Computed values

We ran revTPSS on monoclinic C4Pb5Si3 (Pm, #6) (remark: doubtful: it includes the strain energy of another functional's geometry) and found that its ΔEf is 0.8 eV per atom.

We ran PET-OMat-S (machine-learned potential) on cubic CuIrPt (F-43m, #216) and found that its bulk elastic modulus is 192 GPa.